Computed values

formula & symmetry & system & method & remark & result \\
\hline
RuAl & Pm-3m, #221 & vacancy on the aluminum sublattice & PBEsol + dilute-defect thermodynamics with r2SCAN vibrations & the same calculation in r2SCAN missed its lab check on diffusion in compounds; uses lower magnetic states in which it wasn't relaxed & log₁₀ of the thermal-equilibrium defect concentration per lattice site at 400 °C at exact stoichiometry -24.1; base-10 logarithm of the equilibrium number of defects per lattice site at 400 °C in off-stoichiometric material with 0.2 at.% excess aluminum -26.8; base-10 logarithm of the equilibrium number of defects per lattice site at 400 °C in off-stoichiometric material with 0.2 at.% excess ruthenium -21.4 \\
Rh2Si & Pnma, #62 & vacancy on the silicon sublattice & RPBE + dilute-defect thermodynamics with r2SCAN vibrations & the same calculation in r2SCAN missed its lab check on diffusion in compounds & log₁₀ of the thermal-equilibrium defect concentration per lattice site at 400 °C at exact stoichiometry -10.4; base-10 logarithm of the equilibrium number of defects per lattice site at 400 °C in off-stoichiometric material with 0.2 at.% excess rhodium -5.6; base-10 logarithm of the equilibrium number of defects per lattice site at 400 °C in off-stoichiometric material with 0.2 at.% excess silicon -19.8 \\